Computed values

Formula	Symmetry	Case	Theory	Remark	Work function Φ [eV]
LaAg2Si2	I4/mmm	(100) surface, 4.3 Å film	r2SCAN+D3(BJ)+SOC	-	3.70
CoNiCu3Al5(110) slab	P4mm, tetragonal	4.1-Å-thick slab	HSEsol	doubtful	4.78
ReB2-type RuB2(10-10) slab	-	7.5-Å-thick slab	r2SCAN	-	4.95
LaNi4Si2(101) slab	I4/mcm, tetragonal	10.3-Å-thick slab	r2SCAN	-	3.32
Rh2Pt(110) slab	I4/mmm, tetragonal	9.5-Å-thick slab	HSE12	-	5.43
Nb4N5	I4/m	(110) surface, 14.5 Å film	HSE06	-	3.41
LaNi2Si2(100) slab	P4/nmm, tetragonal	4.0-Å-thick slab	r2SCAN+rVV10	-	3.67
LuAlSi(110) slab	Cmcm, orthorhombic	14.7-Å-thick slab	PBEsol	-	4.26
MgY2Ga2	P4/mbm	(100) surface, 7.3 Å film	PBEsol	-	3.27
MgZr3Pt2PdAl2(110) slab	Amm2, orthorhombic	6.9-Å-thick slab	r2SCAN	-	3.61
Mg6MnGa2(10-10) slab	P-62m, hexagonal	13.9-Å-thick slab	LDA	not the ground state	4.00
SrIrNiSb2(100) slab	P4/nmm, tetragonal	13.6-Å-thick slab	HISS	-	4.18